DFT results

Task: estimate the DFT-r2SCAN result for SrTiNb2N5 (Immm, no. 71).
Answer: E_form -1.36 eV/atom